With r2SCAN, we obtain for the (0001) face of V2AlC (P6_3/mmc) (MAX-phase structure, 26.2 Å slab, relaxed in the 1×1 cell, cut between atomic planes 2.15 Å apart, with V outermost on one side and Al on the other, on the side cut with V outermost, for the C atom 1.06 Å below the outermost atom) (remark: r2SCAN probably overstates the clean faces' magnetism) an outward displacement from the bulk site of 0.02 Å, a lateral displacement from the bulk site of 0.00 Å, a Bader charge of -1.82 e, a shortest C-V distance of 1.974 Å and an atomic magnetic moment of 0.03 μB.
Calculations on the [011]-oriented step edge on the (100) face of Pt (Fm-3m) (unreconstructed monolayer-high step modeled by a (11 -1 1) vicinal slab with 15.2 Å terraces, at the Pt site having 7 neighbors within a radius of 3.32 Å) with PBEsol yield an outward displacement from the bulk site (normal to the vicinal surface) of -0.21 Å, a mean change in its bond lengths from the bulk of -2.4 % and a centre of its occupied d states (relative to the Fermi level) of -2.65 eV.
With PBEsol, we obtain for a kink in the A step (close-packed, with a square microfacet) on the (111) surface of Al (Fm-3m) (unreconstructed, from the vicinal (659) surface with kinks 9.9 Å apart and terraces 9.4 Å wide, for the Al atom with 6 neighbours within 3.41 Å) an outward displacement from the bulk site (normal to the vicinal surface) of -0.12 Å and a mean change in its bond lengths from the bulk of -2.6 %.
With PBEsol, we obtain for the [11-2]-oriented open step edge on the (111) face of NiSi2 (CaF2-type, unreconstructed vicinal (375), 9.5 Å wide terraces terminated by a complete Si-Ni-Si trilayer, monolayer-high step, lowest-energy edge (PBEsol, midpoint of the chemical potential range), 1 extra Si per period beyond the bulk and terrace composition, least coordinated atom Si (CN = 5), average for Si sites with CN = 8 within 2.80 Å) an outward displacement from the bulk site (normal to the vicinal surface) of 0.14 Å and a mean change in its bond lengths from the bulk of 0.6 %.
Calculations on the (100) surface of TiAl (P4/mmm) (L10 structure, 15.9 Å slab, relaxed in the 1×1 cell, cut between atomic planes 1.99 Å apart, with Ti and Al outermost on both sides, for the outermost Al atom) with r2SCAN (remark: r2SCAN probably overstates the clean faces' magnetism) yield an outward displacement from the bulk site of -0.02 Å, a lateral displacement from the bulk site of 0.00 Å, a Bader charge of -0.84 e, a shortest Al-Al distance of 2.784 Å and an atomic magnetic moment of 0.04 μB.
With PBEsol, we obtain for the [11-2]-oriented open step on the nitrogen-terminated (111) face of TiN (Fm-3m) (unreconstructed, one layer high, from the vicinal (243) surface with terraces 8.9 Å wide, lowest-energy edge termination in PBEsol at midway chemical potentials, whose least coordinated atom is N with 3 neighbours, with 1 fewer N atom per period than the crystal and its terraces would have, mean over the N atoms with 3 neighbours within 2.53 Å) an outward displacement from the bulk site (normal to the vicinal surface) of -0.17 Å and a mean change in its bond lengths from the bulk of -9.2 %.
With PBEsol, we obtain for the [1-12]-oriented step edge on the (110) face of Ir (Fm-3m) (average over 11-fold coordinated Ir atoms (neighbors within 3.25 Å) on the stepped (13 11 -1) surface with 13.3 Å wide terraces and unreconstructed single-layer steps) an outward displacement from the bulk site (normal to the vicinal surface) of 0.05 Å, a mean change in its bond lengths from the bulk of -0.4 % and a centre of its occupied d states (relative to the Fermi level) of -3.72 eV.
With r2SCAN, we obtain for the (110) face of TaN (Fm-3m) (15.5 Å slab, relaxed in the 1×1 cell, a cut that shares one atomic plane's atoms between the two sides, with N outermost on one side and Ta on the other, on the side cut with N outermost, for the outermost N atom) (remark: in r2SCAN the structure is unstable, or nearly so, even before it's strained; may depend on the slab's thickness; r2SCAN probably overstates the clean faces' magnetism; the clean faces are a reconstruction, which may need heat to form; the slab may have begun to change phase, so it may depend on the thickness; the slab has begun to turn into another phase) an outward displacement from the bulk site of -0.15 Å, a lateral displacement from the bulk site of 0.10 Å, a Bader charge of -1.26 e and a shortest N-Ta distance of 1.878 Å.
Calculations on the (101) surface of PtSi (Pnma) (MnP-type structure, axes b < a < c, 16.3 Å slab, relaxed in the 1×1 cell, cut between atomic planes 0.78 Å apart, with Si outermost on both sides, for the outermost Si atom) with r2SCAN (remark: in r2SCAN the structure is unstable, or nearly so, even before it's strained) yield an outward displacement from the bulk site of -0.29 Å, a lateral displacement from the bulk site of 1.88 Å, a Bader charge of 0.72 e and a shortest Si-Pt distance of 2.484 Å.
Calculations on the (11-20) face of Ni2Al3 (P-3m1) (D5₁₃, 16.0-Å slab, 1×1 supercell, relaxed, cut through a 2.00 Å gap between atomic planes, Ni+Al-terminated on both surfaces, Ni atom 0.11 Å deeper than the outermost atom) with r2SCAN yield an outward displacement from the bulk site of -0.07 Å, a lateral displacement from the bulk site of 0.03 Å, a Bader charge of -2.31 e and a shortest Ni-Al distance of 2.357 Å.
With PBEsol, we obtain for the step along [1-11] on the (110) surface of WSi2 (C11b structure, unreconstructed, one layer high, from the vicinal (4 3 -1) surface with terraces 13.7 Å wide, second lowest-energy edge termination in PBEsol at midway chemical potentials, whose least coordinated atom is Si with 5 neighbours, with 1 more Si atom per period than the crystal and its terraces would have, for the Si atom with 7 neighbours within 3.13 Å) an outward displacement from the bulk site (normal to the vicinal surface) of -0.02 Å and a mean change in its bond lengths from the bulk of -0.1 %.
Calculations on the (10-11) surface of Zr (P63/mmc) (17.3 Å slab, relaxed in the 1×1 cell, cut between atomic planes 2.06 Å apart, for the Zr atom 0.37 Å below the outermost atom) with r2SCAN (remark: r2SCAN probably overstates the clean faces' magnetism) yield an outward displacement from the bulk site of -0.07 Å, a lateral displacement from the bulk site of 0.11 Å, a shortest Zr-Zr distance of 3.13 Å and an atomic magnetic moment of 0.18 μB.
Calculations on the step along [0001] on the (10-10) surface of Co (P63/mmc) (unreconstructed, terrace ending in a close pair of planes, one layer high, from the vicinal (6-1-50) surface with terraces 13.5 Å wide, lowest-energy edge termination in PBEsol, whose least coordinated atom is Co with 7 neighbours, mean over the Co atoms with 7 neighbours within 2.92 Å) with PBEsol yield an outward displacement from the bulk site (normal to the vicinal surface) of -0.10 Å, a mean change in its bond lengths from the bulk of -2.2 %, a centre of its occupied d states (relative to the Fermi level) of -2.15 eV and an atomic magnetic moment of 1.85 μB.
Calculations on the (110) face of CoSi (P2_13) (B20 structure, 15.5 Å slab, relaxed in the 1×1 cell, cut between atomic planes 0.39 Å apart, with Si outermost on both sides, for the Co atom 0.62 Å below the outermost atom) with r2SCAN (remark: r2SCAN probably overstates the clean faces' magnetism) yield an outward displacement from the bulk site of -0.07 Å, a lateral displacement from the bulk site of 0.07 Å, a Bader charge of -0.42 e, a shortest Co-Si distance of 2.25 Å and an atomic magnetic moment of 0.68 μB.
With r2SCAN, we obtain for the (310) face of C (Fd-3m) (18.0 Å slab, relaxed in the 1×1 cell, a cut that shares one atomic plane's atoms between the two sides, for the outermost C atom) an outward displacement from the bulk site of -0.35 Å, a lateral displacement from the bulk site of 0.49 Å, a Bader charge of 0.00 e and a shortest C-C distance of 1.411 Å.
Calculations on the (110) surface of PbSe (Fm-3m) (17.5 Å slab, relaxed in the 1×1 cell, cut between atomic planes 2.18 Å apart, with Pb and Se outermost on both sides, for the outermost Se atom) with r2SCAN yield an outward displacement from the bulk site of -0.10 Å, a lateral displacement from the bulk site of 0.00 Å, a Bader charge of -0.90 e and a shortest Se-Pb distance of 2.819 Å.
With PBEsol, we obtain for a kink in the step along [1-10] on the (110) surface of Rh (Fm-3m) (unreconstructed, from the vicinal (10 11 -2) surface with kinks 10.7 Å apart and terraces 9.9 Å wide, mean over the Rh atoms with 11 neighbours within 3.20 Å) an outward displacement from the bulk site (normal to the vicinal surface) of 0.03 Å, a mean change in its bond lengths from the bulk of -0.4 % and a centre of its occupied d states (relative to the Fermi level) of -3.00 eV.
With r2SCAN, we obtain for the (110) face of Au (Fm-3m) (bulk cleaved between atomic layers separated by 1.46 Å, 16.0 Å slab, 1×1 in-plane cell, outermost Au after relaxation) an outward displacement from the bulk site of -0.12 Å, a lateral displacement from the bulk site of 0.00 Å, a Bader charge of -0.03 e and a shortest Au-Au distance of 2.822 Å.